Q: What does ωB97M-V//ωB97X-D3(BJ) give for the gas-phase reaction NH3 + SiCl(OSiH3)3 → HCl + Si(NH2)(OSiH3)3 (second reactant: a molecular model of a chloride; surface modeled: silica) (remark: not checked against measurements)?
A: The reaction free energy ΔG at 100 °C and 1 bar is 28.7 kJ mol⁻¹, the reaction free energy ΔG at 200 °C and 1 bar is 27.9 kJ mol⁻¹, the reaction free energy ΔG at 300 °C and 1 bar is 26.9 kJ mol⁻¹ and the reaction free energy ΔG at 400 °C and 1 bar is 25.6 kJ mol⁻¹.

Task: estimate the ωB97M-V//ωB97X-D3(BJ) result for the gas-phase reaction MoO2Br2 + SiCl(OSiH3)3 → MoO2BrCl + SiBr(OSiH3)3 (second reactant: a molecular model of a chloride; surface modeled: silica) (remark: not checked against measurements).
Answer: reaction free energy ΔG at 100 °C and 1 bar 9.7 kJ mol⁻¹, reaction free energy ΔG at 200 °C and 1 bar 9.2 kJ mol⁻¹, reaction free energy ΔG at 300 °C and 1 bar 8.6 kJ mol⁻¹ and reaction free energy ΔG at 400 °C and 1 bar 8.0 kJ mol⁻¹